DFT results

hybrid DFT (HSE06) gives Li2MgCl2Br2 (space group Cmmm) (remark: without LO-TO splitting) a top optical phonon of 347 cm-1.